Crystal	Space group	Case	Method	Remark	Highest optical phonon frequency at Γ [cm-1]
Be	#194	+1.6% biaxial strain in the (0001) plane	r2SCAN+rVV10	without LO-TO splitting	706
ordered W₀.₅Mo₀.₅SeTe	#156	-1.6% uniaxial strain along [1-100]	PBE+D3(BJ)	without LO-TO splitting	322